DFT results

We ran r2SCAN+rVV10 on P21 HfZrO4(102) on Fm-3m Au(111) (remark: an idealized interface; this method failed its lab check) and found that its inverse interface capacitance with relaxed ions is 1.6 m²/F and its added equivalent oxide thickness with relaxed ions is 0.6 Å. We ran r2SCAN+rVV10 on Fd-3m La2Zr2O7(110) on Fm-3m Pd(110) (remark: an idealized interface; this method failed its lab check) and found that its inverse interface capacitance with relaxed ions is 3.0 m²/F and its added equivalent oxide thickness with relaxed ions is 1.0 Å. We ran r2SCAN+rVV10 on Si(100) covered by epitaxial SrTiO₃, with 6 added O atoms (remark: it rests on a soft mode; an idealized interface; not checked against measurements) and found that its inverse interface capacitance with relaxed ions is 12.5 m²/F and its added equivalent oxide thickness with relaxed ions is 4.3 Å. When Fm-3m CaF2(111) on Fm-3m CoSi2(111) is calculated with r2SCAN+rVV10 (remark: an idealized interface; this method failed its lab check), the inverse interface capacitance with relaxed ions is -5.4 m²/F and the added equivalent oxide thickness with relaxed ions is -1.9 Å.